Calculated properties

| crystal | symmetry | method | D_calc [g/cm^3] | decomposition energy ΔEd (compound minus competing phases) [meV/atom] | cohesive energy [eV/atom] | electronic density of states at the Fermi level N(EF) [per eV per atom] |
|---|---|---|---|---|---|---|
| AuLa5Te4 | I4/mmm | r2SCAN+rVV10 | 7.04 | 33 | 5.09 | 0.75 |